We ran r2SCAN+rVV10 + transition-state theory with a kT/h prefactor on an O vacancy near the interface of SiO2 on the polar faces of 4H-SiC (5.2 Å into the amorphous SiO2 from interface 1, the Si face, (0001), of 4H-SiC against SiO2, total charge 0, reaction: Si-Si + H2O → Si-OH + H-Si) (remark: one path at one site in one model; not checked against measurements) and found that its log10 of the zero-point-corrected forward rate per second (at 125 °C) is -1.3, its log10 of the zero-point-corrected forward rate per second (at 400 °C) is 4.7, its log10 of the zero-point-corrected reverse rate per second (at 125 °C) is -26.8 and its log10 of the zero-point-corrected reverse rate per second (at 400 °C) is -10.3.